DFT results

When PdMnAs2 in Pmn21, No. 31 is calculated with r²SCAN, the DOS at the Fermi level is 0.44 per eV per atom.